Task: estimate the HSE06 result for Cu₃SeTe₃V (R3m).
Answer: total magnetic moment per atom 0.00 Bohr magnetons per atom

Q: What does vdW-DF3-opt2 give for Te₂Ti₃ (I4/mmm)?
A: The total magnetic moment per atom is 0.00 Bohr magnetons per atom.

Q: What does r²SCAN give for Ni₄PtY (Cmmm)?
A: The total magnetic moment per atom is 0.31 Bohr magnetons per atom.

Q: What does r²SCAN give for Ba4Ir2O9 (P-62m) (remark: the magnetic order is undecided)?
A: The total magnetic moment per atom is 0.00 Bohr magnetons per atom.

Q: What does r²SCAN give for rhombohedral OPPrZn (remark: 4f moments left out)?
A: The total magnetic moment per atom is 0.00 Bohr magnetons per atom.

Task: estimate the r²SCAN result for BaLi₂S₂ (P3̄m1).
Answer: total magnetic moment per atom 0.00 Bohr magnetons per atom

Task: estimate the r²SCAN result for Ca5Ge2As6 (Pbam).
Answer: total magnetic moment per atom 0.00 Bohr magnetons per atom

Q: What does HSE06 give for AlAsSZn (R3m)?
A: The total magnetic moment per atom is 0.00 Bohr magnetons per atom.

Task: estimate the r²SCAN result for CaCd₂Hg (Cmcm).
Answer: total magnetic moment per atom 0.00 Bohr magnetons per atom

Q: What does r²SCAN give for BaPd2In5 (Immm)?
A: The total magnetic moment per atom is 0.00 Bohr magnetons per atom.

Q: What does r²SCAN give for FePt₆Ta (P4/mmm)?
A: The total magnetic moment per atom is 0.00 Bohr magnetons per atom.

Q: What does r²SCAN give for Ga₂MgN₄Si (Pmn2₁)?
A: The total magnetic moment per atom is 0.00 Bohr magnetons per atom.

Task: estimate the HSE06 result for AsBe₂P₃Si₂ (C2).
Answer: total magnetic moment per atom 0.00 Bohr magnetons per atom

Q: What does r2SCAN+rVV10 give for Br₃CaLi (P2₁/m)?
A: The total magnetic moment per atom is 0.00 Bohr magnetons per atom.

Task: estimate the r2SCAN+rVV10 result for AgGe3Te4 (Pm-3m).
Answer: total magnetic moment per atom 0.00 Bohr magnetons per atom

Task: estimate the HSE06 result for La2MgSnO6 (R-3).
Answer: total magnetic moment per atom 0.00 Bohr magnetons per atom

Task: estimate the r2SCAN+U result for Ruddlesden–Popper FFeO₃Sr₂.
Answer: total magnetic moment per atom 0.00 Bohr magnetons per atom

Q: What does r²SCAN give for Al₄ErMo₂ (I4/mmm) (remark: 4f moments left out)?
A: The total magnetic moment per atom is 0.00 Bohr magnetons per atom.

Task: estimate the r2SCAN+rVV10 result for AsPo₂Ti₂ (R3̄m).
Answer: total magnetic moment per atom 0.00 Bohr magnetons per atom

Task: estimate the HSE06 result for LaNbO₄ (P2₁/c).
Answer: total magnetic moment per atom 0.00 Bohr magnetons per atom

Task: estimate the r²SCAN result for B₂Ru₂Y (Fddd).
Answer: total magnetic moment per atom 0.00 Bohr magnetons per atom

Q: What does r2SCAN+U give for CoNaO₆SmW (P2₁) (remark: 4f moments left out)?
A: The total magnetic moment per atom is 0.00 Bohr magnetons per atom.

Task: estimate the r2SCAN+rVV10 result for InMn₇N₂ (P4/mmm) (remark: the magnetic order is undecided).
Answer: total magnetic moment per atom 0.26 Bohr magnetons per atom

Task: estimate the r2SCAN+rVV10 result for Bi₂S₄Sn₃Te₂ (R3̄m).
Answer: total magnetic moment per atom 0.00 Bohr magnetons per atom